First-principles data

At the PBEsol ΔSCF on r2SCAN+rVV10 geometries level, a C atom (in C4F5; bonded to 2 C, and to O of the surface) of reacted hexafluorobutadiene (split into C4F5 (on O) and F (on Hf)) on HfO₂(001) (monoclinic, aminated, 3.8 bridging NH₂ + 3.8 bridging OH per nm²) (0.95 nm⁻² coverage) (remark: not checked against measurements; the surface is metastable, as it has a lower form; other products may be lower) shows a C 1s binding energy shift with respect to C bonded to 2 C and F in the free C₄F₆ molecule of -3.05 eV. According to HSE06 ΔSCF on r2SCAN+rVV10 geometries, a C atom (bonded to H, N and C; one of 2 alike) of intact adsorbed pyridine on hydroxylated α-Al₂O₃(11̄02) (4.1 terminal OH/nm², 4.1 bridging OH/nm²) (0.82 nm⁻² coverage) (remark: not checked against measurements) has a C 1s core-level shift relative to the C bonded to H, N and C in gas-phase pyridine of -0.58 eV. At the r2SCAN ΔSCF on r2SCAN+rVV10 geometries level, a C atom (bonded to 2 H, N and C, and to Zr of the surface) of intact adsorbed Zr(NEtMe)4 on bare monoclinic ZrO2(-111) (coverage 0.75 per nm²) (remark: not checked against measurements) shows a C 1s CLS relative to the free Zr(NEtMe)4 molecule, C bound to 2 H, N and C of -0.06 eV, an initial-state part of the C 1s shift (relative to C bonded to 2 H, N and C in gaseous Zr(NEtMe)4) of 1.35 eV and a final-state (screening) part of the C 1s shift (relative to C bonded to 2 H, N and C in gaseous Zr(NEtMe)4) of -1.41 eV. At the HSE06 ΔSCF on r2SCAN+rVV10 geometries level, a C atom (bonded to H, 2 C and Pt; one of 2 alike) of intact adsorbed Pt(MeCp)Me3 on bare β-Si3N4(0001) (coverage 0.67 per nm²) (remark: not checked against measurements; the surface is metastable, as it has a lower form; partly dissociated, with a bond stretched by over 18%; at best metastable, as a reacted form is lower) shows a core-level C 1s binding-energy shift (relative to C bonded to H, 2 C and Pt in gaseous Pt(MeCp)Me3, a mean over 2 such atoms) of 0.09 eV. At the r2SCAN ΔSCF on r2SCAN+rVV10 geometries level, a C atom (bonded to 2 H, O and C) of intact adsorbed EtOH on clean, dimerized Si₀.₅Ge₀.₅(100) with p(2x2) dimer buckling (0.82 nm⁻² coverage) (remark: not checked against measurements; one random arrangement of the alloy; less sure, as electrons probably drifted into a level that the hole pulls down) shows a C 1s core-level shift (CLS) vs. gas-phase EtOH C bonded to 2 H, O and C of -0.20 eV and a final-state (screening) part of the C 1s shift (relative to C bonded to 2 H, O and C in gaseous EtOH) of -2.23 eV. According to RPBE ΔSCF on r2SCAN+rVV10 geometries, a C atom (in C2H5; bonded to 2 H and C, and to 2 Cu of the surface) of the adsorbed product of the step ZnEt2 → ZnEt* + Et* on clean Cu(110) surface (0.93 nm⁻² coverage) (remark: not checked against measurements; the product may have lower forms) has a C 1s CLS (reference: C bonded to 3 H and C in gas-phase Et2Zn, work function φ of the adsorbate-free surface added) of -2.54 eV. At the HSE06 ΔSCF on r2SCAN+rVV10 geometries level, a C atom (bonded to H and 2 C) of intact adsorbed acetylacetone (enol) on TiO₂(001) (anatase, hydroxylated, terminal OH at 4.7 nm⁻²) (0.78 nm⁻² coverage) (remark: not checked against measurements; the real surface's full reconstruction is left out) shows a C 1s binding energy shift relative to C bonded to H and 2 C in gas-phase acetylacetone of 0.24 eV. At the r2SCAN ΔSCF on r2SCAN+rVV10 geometries level, a C atom (bonded to H and 3 C; one of 3 alike) of intact adsorbed La(iPrCp)3 on α-cristobalite SiO₂(101) surface with 4.9 single silanol groups per nm² (0.61 nm⁻² coverage) (remark: not checked against measurements) shows a core-level C 1s binding-energy shift (relative to C bonded to H and 3 C in gaseous La(iPrCp)3, a mean over 3 such atoms) of -0.45 eV, an initial-state part of the C 1s shift (relative to C bonded to H and 3 C in gaseous La(iPrCp)3, a mean over 3 such atoms) of 0.07 eV and a final-state (screening) part of the C 1s shift (relative to C bonded to H and 3 C in gaseous La(iPrCp)3, a mean over 3 such atoms) of -0.52 eV.